DFT results

van der Waals heterostructure of monolayer ZrS₂ on polar monolayer Ga₂Se₃ (α-In₂Se₃ structure), 1×1 on 1×1 supercell, polar layer strained to match, on reversing its polarization from pointing away from ZrS₂ to pointing toward it
functional: rev-vdW-DF2
remark: not checked against measurements; rough, as the gap is nearly or fully closed
change in the electrostatic potential step (vacuum above minus below): 1.583 V

1L H-WTe₂ on polar 1L Ga₂S₃ (α-In₂Se₃ type), 1×1 on 1×1 cells, the polar layer strained to fit, as the polar layer's dipole switches from away from H-WTe2 to toward it
functional: rev-vdW-DF2
remark: not checked against measurements; rough, as the gap is nearly or fully closed
change in the electrostatic potential step (vacuum above minus below): 2.652 V
change in the valence band offset (H-WTe2's edge minus the polar layer's): -1.216 eV
change in the conduction band offset (H-WTe2's edge minus the polar layer's): -1.113 eV
change in the mean electrostatic potential at H-WTe2's atoms relative to the polar layer's: 1.197 V